Computed values

1. V5RhSi2 (P-4m2): r²SCAN basal-plane resistivity due to electron-phonon scattering at 300 K 44.68 micro-ohm cm, phonon-limited electrical resistivity ρ_c at 300 K 40.87 micro-ohm cm, electron-phonon coupling strength λ 0.590, electronic mean free path at T = 300 K 2.755 nm
2. ordered ScTe0.5Se0.5 (P-6m2), +4.5% uniaxial strain along [0001], other dimensions held: PBEsol basal-plane resistivity due to electron-phonon scattering at 300 K 58.62 micro-ohm cm, phonon-limited electrical resistivity ρ_c at 300 K 48.99 micro-ohm cm, electron-phonon coupling strength λ 0.390, electronic mean free path at T = 300 K 3.658 nm
3. GaAgPdPt (P4mm): r²SCAN basal-plane resistivity due to electron-phonon scattering at 300 K 5.325 micro-ohm cm, phonon-limited electrical resistivity ρ_c at 300 K 4.086 micro-ohm cm, electron-phonon coupling strength λ 0.196, electronic mean free path at T = 300 K 26.63 nm
4. Ni2ScSi2 (I4/mmm): r²SCAN basal-plane resistivity due to electron-phonon scattering at 300 K 20.96 micro-ohm cm, phonon-limited electrical resistivity ρ_c at 300 K 10.99 micro-ohm cm, electron-phonon coupling strength λ 0.355, electronic mean free path at T = 300 K 6.466 nm
5. ordered ScTe0.5S0.5 (P63/mmc), -3.6% biaxial strain in the (0001) plane, other dimensions held: r²SCAN basal-plane resistivity due to electron-phonon scattering at 300 K 19.46 micro-ohm cm, phonon-limited electrical resistivity ρ_c at 300 K 36.15 micro-ohm cm, electron-phonon coupling strength λ 0.117, electronic mean free path at T = 300 K 18.37 nm
6. PtZnSi (P4/nmm): r²SCAN basal-plane resistivity due to electron-phonon scattering at 300 K 15.96 micro-ohm cm, phonon-limited electrical resistivity ρ_c at 300 K 26.29 micro-ohm cm, electron-phonon coupling strength λ 0.893, electronic mean free path at T = 300 K 5.790 nm
7. InGa2 (R-3m): PBEsol basal-plane resistivity due to electron-phonon scattering at 300 K 17.42 micro-ohm cm, phonon-limited electrical resistivity ρ_c at 300 K 11.81 micro-ohm cm, electron-phonon coupling strength λ 0.906, electronic mean free path at T = 300 K 7.104 nm
8. Hf4AgSnN2 (P-6m2): r²SCAN basal-plane resistivity due to electron-phonon scattering at 300 K 21.36 micro-ohm cm, phonon-limited electrical resistivity ρ_c at 300 K 230.3 micro-ohm cm, electron-phonon coupling strength λ 0.304, electronic mean free path at T = 300 K 7.480 nm
9. TiNbGe (P-62m): PBEsol (remark: doubtful) basal-plane resistivity due to electron-phonon scattering at 300 K 103.1 micro-ohm cm, phonon-limited electrical resistivity ρ_c at 300 K 164.2 micro-ohm cm, electron-phonon coupling strength λ 0.396, electronic mean free path at T = 300 K 2.552 nm
10. Nb6CN2 (P-31m): r²SCAN basal-plane resistivity due to electron-phonon scattering at 300 K 28.30 micro-ohm cm, phonon-limited electrical resistivity ρ_c at 300 K 22.74 micro-ohm cm, electron-phonon coupling strength λ 0.346, electronic mean free path at T = 300 K 7.060 nm
11. CuAgZn (P3m1): r²SCAN basal-plane resistivity due to electron-phonon scattering at 300 K 5.077 micro-ohm cm, phonon-limited electrical resistivity ρ_c at 300 K 4.458 micro-ohm cm, electron-phonon coupling strength λ 0.328
12. Y2S (P4/nmm): r²SCAN basal-plane resistivity due to electron-phonon scattering at 300 K 55.52 micro-ohm cm, phonon-limited electrical resistivity ρ_c at 300 K 62.25 micro-ohm cm, electron-phonon coupling strength λ 0.328, electronic mean free path at T = 300 K 5.067 nm
13. AgSrSi3 (I4mm), on the lattice of SrAgGe3: PBEsol basal-plane resistivity due to electron-phonon scattering at 300 K 22.08 micro-ohm cm, phonon-limited electrical resistivity ρ_c at 300 K 110.4 micro-ohm cm, electron-phonon coupling strength λ 0.644, electronic mean free path at T = 300 K 6.419 nm
14. ordered In0.5Ga0.5Te (P4/mmm), at 1.5 GPa: PBEsol basal-plane resistivity due to electron-phonon scattering at 300 K 21.41 micro-ohm cm, phonon-limited electrical resistivity ρ_c at 300 K 19.30 micro-ohm cm, electron-phonon coupling strength λ 0.715, electronic mean free path at T = 300 K 7.308 nm
15. RuHfZr (I4mm): r²SCAN basal-plane resistivity due to electron-phonon scattering at 300 K 21.66 micro-ohm cm, phonon-limited electrical resistivity ρ_c at 300 K 58.50 micro-ohm cm, electron-phonon coupling strength λ 0.508, electronic mean free path at T = 300 K 4.266 nm
16. IrW (I41/amd): r²SCAN basal-plane resistivity due to electron-phonon scattering at 300 K 24.58 micro-ohm cm, phonon-limited electrical resistivity ρ_c at 300 K 17.12 micro-ohm cm, electron-phonon coupling strength λ 0.714, electronic mean free path at T = 300 K 3.721 nm
17. Ru2LaGeSi (I4mm): r²SCAN basal-plane resistivity due to electron-phonon scattering at 300 K 27.76 micro-ohm cm, phonon-limited electrical resistivity ρ_c at 300 K 10.78 micro-ohm cm, electron-phonon coupling strength λ 0.251, electronic mean free path at T = 300 K 9.746 nm
18. Mg3IrGa3Ge2 (P-62m): r²SCAN basal-plane resistivity due to electron-phonon scattering at 300 K 23.71 micro-ohm cm, phonon-limited electrical resistivity ρ_c at 300 K 19.29 micro-ohm cm, electron-phonon coupling strength λ 0.577, electronic mean free path at T = 300 K 6.432 nm
19. Ti2NP (R3m), on the lattice of Ti2NAs: r²SCAN (remark: doubtful) basal-plane resistivity due to electron-phonon scattering at 300 K 29.04 micro-ohm cm, phonon-limited electrical resistivity ρ_c at 300 K 34.51 micro-ohm cm, electron-phonon coupling strength λ 0.112, electronic mean free path at T = 300 K 20.45 nm
20. V2HfC3 (P-3m1): r²SCAN basal-plane resistivity due to electron-phonon scattering at 300 K 88.92 micro-ohm cm, phonon-limited electrical resistivity ρ_c at 300 K 76.25 micro-ohm cm, electron-phonon coupling strength λ 1.046, electronic mean free path at T = 300 K 3.021 nm
21. Ga5NiSc (P4/mmm): PBEsol basal-plane resistivity due to electron-phonon scattering at 300 K 11.01 micro-ohm cm, phonon-limited electrical resistivity ρ_c at 300 K 25.95 micro-ohm cm, electron-phonon coupling strength λ 0.386, electronic mean free path at T = 300 K 9.020 nm
22. Al3CuNi2Y3 (P-62m): r²SCAN basal-plane resistivity due to electron-phonon scattering at 300 K 45.19 micro-ohm cm, phonon-limited electrical resistivity ρ_c at 300 K 17.64 micro-ohm cm, electron-phonon coupling strength λ 0.427, electronic mean free path at T = 300 K 4.871 nm
23. Y3C (R-3m): r²SCAN basal-plane resistivity due to electron-phonon scattering at 300 K 164.7 micro-ohm cm, phonon-limited electrical resistivity ρ_c at 300 K 128.4 micro-ohm cm, electron-phonon coupling strength λ 1.016, electronic mean free path at T = 300 K 2.422 nm
24. La2Zn3NiAl2 (P3m1): r²SCAN basal-plane resistivity due to electron-phonon scattering at 300 K 40.02 micro-ohm cm, phonon-limited electrical resistivity ρ_c at 300 K 152.2 micro-ohm cm, electron-phonon coupling strength λ 0.616, electronic mean free path at T = 300 K 3.687 nm